Computed values

Q: What does r2SCAN give for cubic Au (Fm-3m) (fully relaxed (111)[1-10] shear deformation)?
A: The strain perpendicular to the slip plane at a shear strain of 9.4% is 1.1 %, the strain perpendicular to the slip plane at a shear strain of 10.5% is 1.4 % and the strain perpendicular to the slip plane at a shear strain of 14% is 2.2 %.

Task: estimate the r2SCAN result for cubic GaSb (F-43m) (fully relaxed (001)[100] shear deformation).
Answer: strain perpendicular to the slip plane at a shear strain of 21% 3.3 %, strain perpendicular to the slip plane at a shear strain of 24.5% 3.8 %, strain perpendicular to the slip plane at a shear strain of 28% 3.8 % and strain perpendicular to the slip plane at a shear strain of 31.5% 2.3 %

Q: What does r2SCAN give for Ni2Si (Pnma) (Co2Si-type structure, axes b < a < c, in shear on (101) along [010], other stresses relaxed)?
A: The strain perpendicular to the slip plane at a shear strain of 1.4% is 0.0 %, the strain perpendicular to the slip plane at a shear strain of 3.5% is 0.2 %, the strain perpendicular to the slip plane at a shear strain of 7% is 0.6 %, the strain perpendicular to the slip plane at a shear strain of 10.5% is 1.1 %, the strain perpendicular to the slip plane at a shear strain of 14% is 1.6 % and the strain perpendicular to the slip plane at a shear strain of 17.5% is 2.0 %.

Task: estimate the r2SCAN result for hexagonal CdSe (P6_3mc) (wurtzite phase, under pure shear stress on the (10-10) plane in the [-12-10] direction).
Answer: strain perpendicular to the slip plane at a shear strain of 21% 2.5 %, strain perpendicular to the slip plane at a shear strain of 24.5% 3.0 %, strain perpendicular to the slip plane at a shear strain of 28% 3.4 %, strain perpendicular to the slip plane at a shear strain of 31.5% 3.7 % and strain perpendicular to the slip plane at a shear strain of 35% 3.9 %

Q: What does r2SCAN give for BAs (F-43m) (in biaxial tension in (110), equal strains in the plane, free along its normal)?
A: The εzz at εxx = εyy = 12% is -1.4 %, the εzz at εxx = εyy = 14% is -1.5 %, the εzz at εxx = εyy = 16% is -1.6 %, the εzz at εxx = εyy = 18% is -1.6 % and the εzz at εxx = εyy = 20% is -1.7 %.

Task: estimate the r2SCAN result for NbAl3 (I4/mmm) (D022 structure, in biaxial tension in (001), equal strains in the plane, free along its normal).
Answer: εzz at εxx = εyy = 0.8% -0.3 %, εzz at εxx = εyy = 2% -0.7 %, εzz at εxx = εyy = 4% -1.4 %, εzz at εxx = εyy = 6% -2.2 %, εzz at εxx = εyy = 8% -3.1 % and εzz at εxx = εyy = 10% -4.0 %

Q: What does r2SCAN give for hexagonal SiC (P6_3mc) (wurtzite phase, under pure shear stress on the (10-10) plane in the [-12-10] direction)?
A: The strain perpendicular to the slip plane at a shear strain of 21% is 2.8 %, the strain perpendicular to the slip plane at a shear strain of 24.5% is 3.4 %, the strain perpendicular to the slip plane at a shear strain of 28% is 4.1 %, the strain perpendicular to the slip plane at a shear strain of 31.5% is 4.6 % and the strain perpendicular to the slip plane at a shear strain of 35% is 5.0 %.